r2SCAN predicts that CaNdSc<sub>4</sub>O<sub>8</sub> (P2<sub>1</sub>/c) has a compression modulus of 165 GPa. r2SCAN predicts that Pt<sub>9</sub>Al (P-62m) has a compression modulus of 260 GPa. r2SCAN+rVV10 predicts that MgB<sub>7</sub> (Imma) has a compression modulus of 192 GPa. r2SCAN gives NaLaBiScO<sub>6</sub> (Pc) a compression modulus of 135 GPa. r2SCAN+rVV10 gives CsSc<sub>2</sub>Se<sub>4</sub> (R-3m) a compression modulus of 29 GPa. r2SCAN+rVV10 gives ordered CsIn<sub>0.5</sub>Ga<sub>0.5</sub>Te<sub>0.5</sub>S<sub>1.5</sub> (C2/c) a compression modulus of 24 GPa. r2SCAN predicts that Li9Zn7N8 (F-43m) has a compression modulus of 121 GPa. r2SCAN+D4 predicts that Li<sub>3</sub>Cu(C<sub>6</sub>H<sub>4</sub>O<sub>3</sub>N)<sub>4</sub>·4H<sub>2</sub>O (P1) has a compression modulus of 22 GPa. r2SCAN predicts that CaHgO2 (P63/mmc) has a compression modulus of 77 GPa. PBEsol predicts that MnCr2C2 (Cmcm) has a compression modulus of 326 GPa. r2SCAN gives CaSi4O9 (P21) a compression modulus of 47 GPa. r2SCAN predicts that La2AsN (P21/m) has a compression modulus of 69 GPa. r2SCAN predicts that Ho<sub>3</sub>ScS<sub>6</sub> (Ia-3) has a compression modulus of 72 GPa. r2SCAN gives Sr<sub>2</sub>BN<sub>2</sub>Br (R-3m) a compression modulus of 49 GPa. r2SCAN gives OsPd<sub>8</sub>Au<sub>3</sub>Sn<sub>12</sub> (P2/m) a compression modulus of 114 GPa. r2SCAN predicts that Rb<sub>2</sub>BaAu<sub>4</sub> (Immm) has a compression modulus of 22 GPa. r2SCAN+rVV10 predicts that SiS2 (P42/nmc) has a compression modulus of 37 GPa. r2SCAN predicts that NiAg<sub>27</sub>In<sub>4</sub> (Pm-3m) has a compression modulus of 101 GPa. r2SCAN gives Ti<sub>2</sub>V<sub>2</sub>WCd<sub>3</sub> (P4/mmm) a compression modulus of 112 GPa. r2SCAN predicts that BaPt4Si2 (P4/mmm) has a compression modulus of 100 GPa. r2SCAN predicts that Y<sub>5</sub>AgZnBi (Fmmm) has a compression modulus of 59 GPa. r2SCAN gives Sr2Ti2Sb2OF2 (I4/mmm) a compression modulus of 72 GPa. r2SCAN predicts that Ca<sub>4</sub>RuO<sub>6</sub> (R-3c) has a compression modulus of 119 GPa. r2SCAN predicts that Fe<sub>3</sub>Co<sub>5</sub> (Cmmm) has a compression modulus of 199 GPa.